Computed values

| formula | space group | theory | reflectance at a wavelength of 450 nm [%] | reflectance at a wavelength of 550 nm [%] | reflectance at a wavelength of 633 nm [%] | reflectance at a wavelength of 650 nm [%] |
|---|---|---|---|---|---|---|
| Hf5In2Al | I4/mmm | DFT-r2SCAN | 50 | 52 | 54 | 54 |
| monoclinic intermetallic ScPd4Cu | C2/m | DFT-r2SCAN | 55 | 56 | 57 | 57 |
| monoclinic LaRhGe (lanthanum rhodium germanide) | P21/c | DFT-r2SCAN | 50 | 51 | 51 | 51 |
| tetragonal La2YIr4Ge3 (lanthanum yttrium iridium germanide) | P-4m2 | DFT-r2SCAN | 45 | 47 | 42 | 42 |
| orthorhombic LaZn2GaGe (lanthanum zinc gallium germanide) | Imm2 | DFT-r2SCAN | 59 | 54 | 56 | 56 |
| YPdPt2Ga2 | P-3m1 | DFT-r2SCAN | 48 | 57 | 62 | 62 |
| tetragonal intermetallic Nb2RhCu | P4/mmm | DFT-r2SCAN | 51 | 65 | 73 | 73 |
| orthorhombic intermetallic Dy3Pt2Ga9 | Immm | DFT-r2SCAN | 56 | 56 | 57 | 57 |
| HfZrIrCu | F-43m | DFT-r2SCAN | 28 | 43 | 57 | 59 |
| monoclinic Rb2Cu2AuBr6 (rubidium copper gold bromide) | C2/m | r²SCAN+rVV10 | 13 | 12 | 13 | 15 |
| hexagonal AlTa4SiC2 | P-6m2 | DFT-r2SCAN | 42 | 51 | 60 | 59 |
| orthorhombic intermetallic ScCu6Ga6 | Immm | DFT-r2SCAN | 63 | 57 | 58 | 59 |
| hexagonal AlCuPdMg3Y3 | P-6 | DFT-r2SCAN | 56 | 65 | 62 | 60 |
| Sr2Zn4In3Ga | P-4m2 | DFT-r2SCAN | 53 | 56 | 56 | 56 |
| BaPt3Ga4 | P4/mmm | DFT-r2SCAN | 52 | 62 | 62 | 65 |
| orthorhombic intermetallic Ba3Pt2Au3 | Cmcm | DFT-r2SCAN | 39 | 38 | 39 | 40 |
| tetragonal intermetallic La2Ni4ZnSn3 | P-4m2 | DFT-r2SCAN | 43 | 45 | 52 | 53 |
| trigonal intermetallic Rh2Ir2Pt | P-3m1 | DFT-r2SCAN | 71 | 77 | 77 | 77 |
| tetragonal AgCu2SnTe4 (silver copper tin telluride) | I-42m | r²SCAN+rVV10 | 29 | 23 | 24 | 25 |
| cubic intermetallic Nb6PtCu | Pm-3 | DFT-r2SCAN | 67 | 63 | 65 | 66 |
| cubic ZrNiSb (zirconium nickel antimonide) | F-43m | DFT-r2SCAN | 46 | 42 | 35 | 34 |
| NiSi3 | P21/m | DFT-r2SCAN | 62 | 56 | 54 | 54 |
| hexagonal intermetallic RuSn6Bi2 | P-62m | r²SCAN+rVV10 | 66 | 64 | 65 | 64 |
| monoclinic Pt3Ga2Ge (platinum gallium germanide) | P21/m | DFT-r2SCAN | 51 | 53 | 57 | 57 |